| Crystal | Case | Theory | Mean separation of the defect's hydrogen atom from 2 neighbouring carbon atoms [Å] |
|---|---|---|---|
| diamond (carbon) | interstitial hydrogen atom, defect charge 0, local symmetry D3d | PBEsol at r2SCAN's lattice | 1.137 |